AlH₂F adsorbed on the Al-terminated (110) surface of γ-TiAl by detailed balance with unit sticking on r²SCAN+rVV10//rev-vdW-DF2 (remark: the same calculation in rev-vdW-DF2 missed its lab check on binding energies; a bond is so stretched that an adsorbate may be little more than its pieces; the slab's lower magnetic state isn't used) => desorption rate constant at 200 °C, log10(k/s⁻¹) -6.5, desorption rate constant at 300 °C, log10(k/s⁻¹) -2.5, desorption rate constant at 400 °C, log10(k/s⁻¹) 0.3
Mo(321) with adsorbed MoOCl₃ by detailed balance with unit sticking on rev-vdW-DF2 (remark: this method missed its lab check on binding energies; some starts fell apart, so it may be short-lived) => desorption rate constant at 200 °C, log10(k/s⁻¹) -48.6, desorption rate constant at 300 °C, log10(k/s⁻¹) -36.8, desorption rate constant at 400 °C, log10(k/s⁻¹) -28.6
HCl* on Si-terminated t-MoSi₂(112) by detailed balance with unit sticking on optB88-vdW//rev-vdW-DF2 (remark: the same calculation in rev-vdW-DF2 missed its lab check on binding energies) => desorption rate constant at 200 °C, log10(k/s⁻¹) 11.1, desorption rate constant at 300 °C, log10(k/s⁻¹) 11.6, desorption rate constant at 400 °C, log10(k/s⁻¹) 11.9
Ir(111) with adsorbed CF₃CHO by detailed balance with unit sticking on optB88-vdW//rev-vdW-DF2 (remark: the same calculation in rev-vdW-DF2 missed its lab check on binding energies) => desorption rate constant at 200 °C, log10(k/s⁻¹) 6.9, desorption rate constant at 300 °C, log10(k/s⁻¹) 8.9, desorption rate constant at 400 °C, log10(k/s⁻¹) 10.2
SiHI₃ on the Si-terminated (101̄2) surface of TaSi₂ by detailed balance with unit sticking on rev-vdW-DF2 (remark: this method missed its lab check on binding energies) => desorption rate constant at 200 °C, log10(k/s⁻¹) 10.4, desorption rate constant at 300 °C, log10(k/s⁻¹) 11.5, desorption rate constant at 400 °C, log10(k/s⁻¹) 12.3
Ru(101̄5) with adsorbed SiO by detailed balance with unit sticking on RPBE//rev-vdW-DF2 (remark: the same calculation in rev-vdW-DF2 missed its lab check on binding energies) => desorption rate constant at 200 °C, log10(k/s⁻¹) -19.9, desorption rate constant at 300 °C, log10(k/s⁻¹) -13.5, desorption rate constant at 400 °C, log10(k/s⁻¹) -9.1
C₂H₆* on TiSi₂(131) (C54 phase, Si/Ti termination, cell with a < b < c) by detailed balance with unit sticking on optB88-vdW//rev-vdW-DF2 (remark: the same calculation in rev-vdW-DF2 missed its lab check on binding energies) => desorption rate constant at 200 °C, log10(k/s⁻¹) 8.9, desorption rate constant at 300 °C, log10(k/s⁻¹) 9.9, desorption rate constant at 400 °C, log10(k/s⁻¹) 10.5
AlCl/θ-CuAl₂(001) (Al-terminated) by detailed balance with unit sticking on rev-vdW-DF2 (remark: this method missed its lab check on binding energies) => desorption rate constant at 200 °C, log10(k/s⁻¹) -1.4, desorption rate constant at 300 °C, log10(k/s⁻¹) 1.6, desorption rate constant at 400 °C, log10(k/s⁻¹) 3.7
TaF3 adsorbed on Al-terminated Al3Ta(110) by detailed balance with unit sticking on rev-vdW-DF2 (remark: this method missed its lab check on binding energies) => desorption rate constant at 200 °C, log10(k/s⁻¹) -17.4, desorption rate constant at 300 °C, log10(k/s⁻¹) -11.3, desorption rate constant at 400 °C, log10(k/s⁻¹) -7.1
Rh(111) with adsorbed CH₃CH(CH₃)NH₂ by detailed balance with unit sticking on optB88-vdW//rev-vdW-DF2 (remark: the same calculation in rev-vdW-DF2 missed its lab check on binding energies) => desorption rate constant at 200 °C, log10(k/s⁻¹) 1.9, desorption rate constant at 300 °C, log10(k/s⁻¹) 4.5, desorption rate constant at 400 °C, log10(k/s⁻¹) 6.3
HCN adsorbed on Si-terminated Mo5Si3(110) by detailed balance with unit sticking on optB88-vdW//rev-vdW-DF2 (remark: the same calculation in rev-vdW-DF2 missed its lab check on binding energies) => desorption rate constant at 200 °C, log10(k/s⁻¹) 0.8, desorption rate constant at 300 °C, log10(k/s⁻¹) 3.6, desorption rate constant at 400 °C, log10(k/s⁻¹) 5.5
atomic Cl adsorbed on N-terminated ε-TaN(10-11) by detailed balance with unit sticking on RPBE//rev-vdW-DF2 (remark: the same calculation in rev-vdW-DF2 missed its lab check on binding energies) => desorption rate constant at 200 °C, log10(k/s⁻¹) -30.6, desorption rate constant at 300 °C, log10(k/s⁻¹) -22.8, desorption rate constant at 400 °C, log10(k/s⁻¹) -17.3
PH₃ surface species on NiSi(010) with Ni and Si in the outermost layer (axis lengths b < a < c) by detailed balance with unit sticking on optB88-vdW//rev-vdW-DF2 (remark: the same calculation in rev-vdW-DF2 missed its lab check on binding energies) => desorption rate constant at 200 °C, log10(k/s⁻¹) 6.0, desorption rate constant at 300 °C, log10(k/s⁻¹) 7.6, desorption rate constant at 400 °C, log10(k/s⁻¹) 8.7
Al/Ni-terminated NiAl(110) with adsorbed Al(CH₃)₂F by detailed balance with unit sticking on r²SCAN+rVV10//rev-vdW-DF2 (remark: the same calculation in rev-vdW-DF2 missed its lab check on binding energies) => desorption rate constant at 200 °C, log10(k/s⁻¹) 2.4, desorption rate constant at 300 °C, log10(k/s⁻¹) 5.0, desorption rate constant at 400 °C, log10(k/s⁻¹) 6.8
Ni(acac)2* on the Ni(111) surface, acac: acetylacetonate by detailed balance with unit sticking on optB88-vdW//rev-vdW-DF2 (remark: the same calculation in rev-vdW-DF2 missed its lab check on binding energies) => desorption rate constant at 200 °C, log10(k/s⁻¹) -2.7, desorption rate constant at 300 °C, log10(k/s⁻¹) 1.4, desorption rate constant at 400 °C, log10(k/s⁻¹) 4.3
SiCl₄* on Si-terminated t-WSi₂(112) by detailed balance with unit sticking on optB88-vdW//rev-vdW-DF2 (remark: the same calculation in rev-vdW-DF2 missed its lab check on binding energies) => desorption rate constant at 200 °C, log10(k/s⁻¹) 10.8, desorption rate constant at 300 °C, log10(k/s⁻¹) 11.5, desorption rate constant at 400 °C, log10(k/s⁻¹) 12.0